At the HSE06 level, a neutral C interstitial in Ba3Pt7Sn2 (space group No. 12) (calculated in a cell of 36 atoms) shows a density of states within about 0.4 eV of the Fermi level of 0.294 states/eV per atom.
At the HSE06 level, the (001) face of Ti6CN2 (space group No. 136) (film 18.2 angstroms in thickness) shows a density of states within about 0.2 eV of the Fermi level of 0.458 states/eV per atom.
According to HSE06, Hg incorporated on the Zn sublattice in BaZn2Si2O7 (space group No. 63) (8.33% Hg-doped) has a calculated widest gap near the Fermi level of 4.733 eV and a calculated gap between filled and empty levels of 4.733 eV.
At the HSE06 level, I incorporated on the Se sublattice in Cu2CdSiS2Se2 (space group No. 42) (substituted fraction x = 1/8) shows a substitution energy of 2.32 eV.
At the GW (G0W0 from PBEsol) level, HfTi3Ni4Si4 (space group No. 215) shows a calculated band gap of 1.06 eV.
According to PET-OMat-S (machine-learned potential), the (11-20) surface of RuNi (space group P3m1) (6.6 Å film) has a surface energy of 2.56 J/m2.
According to r2SCAN, Sn incorporated on the Sb sublattice in CdSbP (space group No. 5) (substituted fraction x = 1/8) has a substitution energy of 0.79 eV.
According to SCAN+rVV10, TaIr2 (space group No. 65) has a calculated band gap of 0.00 eV.
According to HSE06, a neutral vacancy on the C sublattice (next to 1 Hf, 3 W and 2 Zr) in HfZrW2C4 (space group No. 12) (relative to the pure elements, supercell of 32 atoms) (remark: doubtful: it includes the strain energy of another functional's geometry) has a formation energy of 0.22 eV.
At the v2-sregTM level, a neutral Li interstitial in RbLiBr2 (space group Immm) (40-atom cell) shows a calculated widest gap near the Fermi level of 4.478 eV and a calculated gap between filled and empty levels of 0.000 eV.
According to mBEEF, Ge incorporated on the Sb sublattice (site 3 of 3) in Ga2AlAsSb2 (space group No. 3) (substituted fraction x = 1/8) (remark: doubtful: it includes the strain energy of another functional's geometry) has a substitution energy of 0.77 eV.
According to PBEsol, a neutral vacancy on the Si sublattice (next to 1 Ge, 5 Mo and 3 Ti) in Ti5Mo5Ge3Si3 (space group No. 8) (relative to the pure elements, supercell of 32 atoms) has a formation energy of 2.76 eV.
At the PBEsol level, Zr5Si3N (space group P63/mcm) shows a density of states within about 0.4 eV of the Fermi level of 0.441 states/eV per atom.
According to PBEsol, HgZn4Te5 (space group R3m) has a hole mass (harmonic mean over directions) of 0.149 m_e.
According to HSE06, Mo3Te4 (space group R-3) has a calculated widest gap near the Fermi level of 0.963 eV. Measurements on Mo3Te4 (R-3) find a band gap of 0 eV (hR15, a metal, no gap).
According to PBEsol+DMFT, Mo incorporated on the Mg sublattice in MgTa2O6 (space group No. 136) (substituted fraction x = 1/4) has a largest lasting moment of a d shell in the paramagnet of 1.893 μB and a largest instantaneous moment of a d shell of 2.213 μB.